Calculated properties

compound  symmetry  case  functional  remark  result  measured
ZnZrO2Se  P4/mmm  -  PBE  -  DOS near E_F (about ±0.2 eV) 0.277 states/eV per atom  -
TiMo  R-3m  at 3 GPa  revTPSS  -  DOS near E_F (about ±0.2 eV) 1.212 states/eV per atom; average band velocity magnitude at E_F 4.199 10⁵ m/s  -
InBAsP  Pmm2, #25  -  PW91  -  DOS near E_F (about ±0.2 eV) 0.259 states/eV per atom  -
Li2AgSn  Fm-3m  -  r²SCAN  -  DOS near E_F (about ±0.2 eV) 0.278 states/eV per atom; average band velocity magnitude at E_F 10.99 10⁵ m/s  -
CrCS  Pmn21, #31  -1% uniaxial strain along [001]  LDA  -  DOS near E_F (about ±0.2 eV) 0.636 states/eV per atom  -
Cu  -  -  revPBE  -  DOS near E_F (about ±0.2 eV) 0.309 states/eV per atom; average band velocity magnitude at E_F 10.84 10⁵ m/s; G_VRH 47.55 GPa; VRH-averaged elastic modulus E 126.8 GPa; c11 159.9 GPa; c12 110.3 GPa  shear modulus = 44 GPa (fcc), Young's modulus = 117 GPa (bulk material), C11 = 168.4 GPa (single crystal, 300 K, adiabatic), C12 = 121.4 GPa (cubic, single crystal, 298 K)
NaGe  Fd-3m  -  PBE  doubtful  DOS near E_F (about ±0.2 eV) 0.354 states/eV per atom  -
FePt  P-6m2, #187  at 8 GPa  PBEsol  -  DOS near E_F (about ±0.2 eV) 0.742 states/eV per atom; average band velocity magnitude at E_F 4.212 10⁵ m/s; spin polarization P close to the Fermi level -42.28 %; largest atomic spin magnetic moment 2.757 Bohr magnetons  FePt (chemically ordered) at ambient pressure: ordered moment = 2.8 μB (for Fe, neutron diffraction)
CaBe2Ge2-type SrPt2As2  -  +1.5% uniaxial strain along [100], other dimensions held  PBE  doubtful: the k-mesh, or the interpolation on it, may be too coarse  DOS near E_F (about ±0.2 eV) 0.620 states/eV per atom  -
ordered Ta0.5Nb0.5Mo  P2/m, #10  -  SCAN  -  DOS near E_F (about ±0.2 eV) 0.656 states/eV per atom; average band velocity magnitude at E_F 6.097 10⁵ m/s  -
Be2Si  Fm-3m  +1% biaxial strain in the (001) plane, other dimensions held  LDA  -  DOS near E_F (about ±0.2 eV) 0.135 states/eV per atom; strain energy E_s 1.649 meV atom⁻¹; average of the two in-plane principal stresses (tension taken as positive) 2.158 GPa  -
Mo6IrAu  Pm-3, #200  +1% biaxial strain in the (110) plane  r²SCAN  -  DOS near E_F (about ±0.2 eV) 1.030 states/eV per atom  -
LiIr  P-6m2  +2.25% shear strain between [0001] and [11-20]  PBE  -  DOS near E_F (about ±0.2 eV) 0.667 states/eV per atom; strain energy E_s 0.550 meV atom⁻¹; stress in shear 0.576 GPa  -
Zr3C2  R3m, #160  -  PBE  doubtful  DOS near E_F (about ±0.2 eV) 0.415 states/eV per atom  -
HfTaTi2Si4  Pmm2, #25  at 6 GPa  PBEsol  -  DOS near E_F (about ±0.2 eV) 0.566 states/eV per atom  -
TaNbRu2  I4/mmm  -  PW91  -  DOS near E_F (about ±0.2 eV) 1.101 states/eV per atom; average band velocity magnitude at E_F 4.071 10⁵ m/s  -